Calculated properties

With r²SCAN+U, we obtain for FeSbO4 [I41md] a bulk modulus of 206 GPa.
Calculations on orthorhombic Ge$_{6}$S$_{7}$ [Cmcm] with r²SCAN+D4 yield a bulk modulus of 24 GPa.
Calculations on Ca4MgS5 [I4/m] with DFT-r2SCAN yield a bulk modulus of 64 GPa.
Calculations on hexagonal SrAlSi [P$\bar{6}$m2] with DFT-r2SCAN yield a bulk modulus of 56 GPa.
With DFT-r2SCAN, we obtain for rhombohedral Ba$_{3}$SrGa$_{3}$Al$_{3}$O$_{12}$Te [R3c] a bulk modulus of 81 GPa.
Calculations on Li3BeGeP3 [Cm] with DFT-r2SCAN yield a bulk modulus of 46 GPa.
With DFT-r2SCAN, we obtain for cubic FeAl$_{3}$N$_{4}$ [P$\bar{4}$3m] a bulk modulus of 201 GPa.
With r²SCAN+rVV10, we obtain for rhombohedral Ni$_{9}$In$_{7}$Se$_{4}$ [R$\bar{3}$m] a bulk modulus of 98 GPa.
Calculations on orthorhombic In$_{4}$TeSe$_{2}$ [Pnnm] with r²SCAN+rVV10 yield a bulk modulus of 30 GPa.
Calculations on tetragonal Fe$_{5}$Co$_{5}$Al$_{6}$Si$_{4}$ [P4/m] with DFT-r2SCAN yield a bulk modulus of 216 GPa.
With r²SCAN+rVV10, we obtain for RbTlIn2Se4 [I422] a bulk modulus of 29 GPa.
Calculations on rhombohedral VO(BO$_{3}$) [R3m] with r²SCAN+U yield a bulk modulus of 34 GPa.
Calculations on trigonal NaAg$_{3}$Ti$_{2}$Se$_{6}$ [P31m] with r²SCAN+rVV10 yield a bulk modulus of 67 GPa.
Calculations on orthorhombic TaNbFeOsSb$_{2}$ [Pmm2] with DFT-r2SCAN yield a bulk modulus of 190 GPa.
Calculations on In6Ga2SeS7 [Pm] with r²SCAN+rVV10 yield a bulk modulus of 33 GPa.
With DFT-r2SCAN, we obtain for trigonal HfTa$_{4}$WAs$_{6}$ [P3m1] a bulk modulus of 178 GPa.
With r²SCAN+rVV10, we obtain for chalcopyrite AgGaSe$_{2}$ a bulk modulus of 60 GPa. Experiment gives AgGaSe2 (I-42d) a bulk modulus of 54.8 GPa (chalcopyrite).
Calculations on cubic InAl$_{3}$As$_{4}$ [P$\bar{4}$3m] with DFT-r2SCAN yield a bulk modulus of 71 GPa.
With DFT-r2SCAN, we obtain for Mg6Pt5H7 [C2/m] a bulk modulus of 101 GPa.
With r²SCAN+rVV10, we obtain for tetragonal Ag$_{2}$BeGeTe$_{4}$ [I$\bar{4}$] a bulk modulus of 51 GPa.
With DFT-r2SCAN, we obtain for rhombohedral TlGe$_{2}$PTe$_{4}$ [R3m] a bulk modulus of 30 GPa.
Calculations on orthorhombic Cr$_{3}$Rh$_{2}$O$_{12}$ [Pbcn] with r²SCAN+U yield a bulk modulus of 75 GPa.
Calculations on hexagonal ScZrTc$_{4}$ [P6$_{3}$mc] with DFT-r2SCAN yield a bulk modulus of 215 GPa.
With DFT-r2SCAN, we obtain for hexagonal Ga3 In2 O9 Sm1 [P6_3cm, No. 185] a bulk modulus of 181 GPa.